Simulation summary

## tetragonal LiAsN2 (space group I-42d)
diffusion Monte Carlo on cohesion (with LDA's fixed nodes) results
cohesive energy by diffusion Monte Carlo: 3.89 eV per atom

## NbPd3Te3 (space group Pmmn)
r2SCAN+rVV10 results
net magnetic moment: 0.00 μB per atom

## tetragonal Os3CuAl6 (space group P4/mmm)
derived from r2SCAN and from the RPA on formation and cohesion (on r2SCAN's orbitals) results
disagreement between the RPA's formation energy and the functional's: 0.06 eV per atom

## monoclinic ZrMoGa3 (space group Cc), nonmagnetic calculation
DFT-r2SCAN results
theoretical band gap: 0.00 eV

## In3W2O10 (space group I222)
DFT-r2SCAN results
volume: 13.0 Å³ per atom

## monoclinic LaBiZnO4 (space group P21/c)
r2SCAN+rVV10 results
theoretical least direct gap: 3.27 eV

## trigonal K4TiSiF12 (space group P-3m1)
GW (G0W0@r2SCAN) results
theoretical band gap: 9.66 eV

## monoclinic BaLaSn2N3 (space group C2/m)
DFT-r2SCAN results
density: 5.95 g/cm³
energy above competing phases: 94 meV/atom
cohesive energy: 4.49 eV/atom

## orthorhombic LiMn2Pt2Ga (space group Pmmm)
DFT-r2SCAN results
density: 11.15 g/cm³
energy above competing phases: 148 meV/atom
cohesive energy: 4.23 eV/atom
states at Fermi level: 0.36 per eV per atom

## trigonal Pd2HfO6 (space group P-31m)
DFT-r2SCAN results
net magnetic moment: 0.00 μB per atom

## tetragonal Ni2Sb2Se5 (space group I4/mmm)
r2SCAN+rVV10 results
theoretical band gap: 0.00 eV

## V2O5 (space group I-42d)
r2SCAN+rVV10 results
net magnetic moment: 0.00 μB per atom

## Rh5B2 (space group P-6m2), no spin
DFT-r2SCAN results
volume: 11.8 Å³ per atom

## monoclinic Ba2AgAu6 (space group C2)
DFT-r2SCAN results
net magnetic moment: 0.00 μB per atom

## Na2HgO2 (space group I4/mmm)
DFT-r2SCAN results
density: 6.06 g/cm³
energy above competing phases: -143 meV/atom
cohesive energy: 2.87 eV/atom

## tetragonal LaRh2Pt5Al4 (space group I4/mmm)
DFT-r2SCAN results
density: 12.74 g/cm³
cohesive energy: 5.88 eV/atom
states at Fermi level: 0.17 per eV per atom

## In2Mo2O9 (space group P21/m)
the learned potential PET-MAD, at its own relaxed structure and not DFT's results
volume in a learned potential, at its own relaxed structure: 17.52 Å³ per atom
formation energy in a learned potential, at its own relaxed structures: -1.949 eV per atom
energy above rivals in a learned potential, at its own relaxed structures: 60 meV per atom

## monoclinic CsFeO2 (space group P21/c)
a learned potential, on a structure that the potential relaxed and DFT didn't results
volume by a learned potential, on a structure that it relaxed and DFT didn't: 19.39 Å³ per atom
formation energy by a learned potential, on a structure that it relaxed and DFT didn't: -1.743 eV per atom
energy above rivals by a learned potential, on a structure that it relaxed and DFT didn't: 68 meV per atom

## orthorhombic BaMn3Se4 (space group Cmcm)
DFT-r2SCAN results
theoretical band gap: 1.51 eV

## tetragonal MnCrTa2N2 (space group P4mm)
DFT-PBEsol results
density: 12.77 g/cm³
energy above competing phases: 53 meV/atom
states at Fermi level: 0.39 per eV per atom

## rhombohedral ordered MgTe0.8S0.2 (space group R3m)
DFT-HSE06 results
theoretical least direct gap: 2.73 eV
theoretical band gap with spin-orbit coupling: 2.44 eV

## CuHfSnO5 (space group P1)
r2SCAN+rVV10 results
theoretical least direct gap: 0.23 eV

## hexagonal MoP2S2 (space group P63/mmc)
r2SCAN+rVV10 results
shear modulus: 35 GPa
Young's modulus: 85 GPa

## Bi2SO5 (space group P2/c)
r2SCAN+rVV10 results
density: 7.96 g/cm³
energy above competing phases: 9 meV/atom
cohesive energy: 4.27 eV/atom

## TlCu2AsS4 (space group I-42m)
r2SCAN+rVV10 results
density: 5.35 g/cm³
energy above competing phases: 127 meV/atom
cohesive energy: 3.45 eV/atom

## HfMn3Rh3Pd (space group R-3m)
DFT-r2SCAN results
net magnetic moment: 1.74 μB per atom

## monoclinic MgSc2WTe6 (space group P21/m)
r2SCAN+rVV10 results
formation energy: -0.81 eV per atom

## monoclinic Co2ZrSe3 (space group P21/m)
r2SCAN+rVV10 results
largest atomic moment: 2.02 μB
magnetisation: 0.21 T
size of the spin polarisation at Fermi level: 17 %

## monoclinic InTiO (space group C2)
DFT-r2SCAN results
volume: 15.9 Å³ per atom

## monoclinic Bi2FeTe5 (space group C2/m)
r2SCAN+rVV10 results
density: 7.06 g/cm³
energy above competing phases: 50 meV/atom
cohesive energy: 2.97 eV/atom

## monoclinic Ti3SiO6 (space group P21/m)
r2SCAN+U results
formation energy: -3.05 eV per atom

## trigonal MgTi2CN2 (space group P-3m1)
DFT-r2SCAN results
bulk modulus: 231 GPa